DFT results

Compound; Space group; Theory; Remark; Formation energy [eV per atom]
Zn4CuRe3; Im-3m; LDA; doubtful: it includes the strain energy of another functional's geometry; 0.5
Tl2Gd3Mg2; P63/mmc; PBE+U; -; -0.2
AlGa2P2As; P3m1; AM05; -; -0.4
CuAgCo; P3m1; PET-OMat-S (machine-learned potential); -; 0.3